Calculated properties

r2SCAN+rVV10 run on PrAsS (Pnma) (remark: 4f moments left out) finished: net moment = 0.00 μB per atom
r²SCAN run on Sc4ZrTi2N8 (Immm) finished: net moment = 0.00 μB per atom
r2SCAN+rVV10 run on Cs2WO4 (C2) finished: net moment = 0.00 μB per atom
r2SCAN+rVV10 run on RbSnGeSiP3 (C2/m) finished: net moment = 0.00 μB per atom
r²SCAN run on WPF5 (P-1) finished: net moment = 0.00 μB per atom
r2SCAN+rVV10 run on ReTe3 (I4mm) finished: net moment = 0.00 μB per atom
r²SCAN run on TlAlTiGeO6 (C2) finished: net moment = 0.00 μB per atom
r2SCAN+U run on K2Ni2C6O15 (R-3c) (remark: the magnetic order is undecided) finished: net moment = 0.00 μB per atom